Simulation summary

We ran rev-vdW-DF2 on the band of the Si-O stretch of OH bonded to Si (mixed with the motion of the slab's own bonds; the lower in wavenumber of 2 such; one mode per cell) at the reacting site after the step O-Ru(C5H5)* + H2O → O-Ru(OH)* + CpH (earlier: RuCp2 binds at O-H and loses Cp as CpH) on OH-terminated α-cristobalite SiO$_{2}$(101) with 4.9 single Si-OH groups per nm² (1.6 nm² surface cell) (remark: the product may have lower forms) and found that its mean bond length ⟨r⟩ of the stretching bonds is 1.643 Å.